First-principles data

Within rev-vdW-DF2, molybdenum(VI) oxide-II (+1% uniaxial deformation along [010]) is found to have a strain-induced change in total energy of 0.871 meV per atom and an applied uniaxial stress (σ > 0 for tension) of 2.279 GPa.